Formula  Symmetry  Functional  Volume [Å³/atom]
CuAu2Zn6  Immm  DFT-r2SCAN  15.8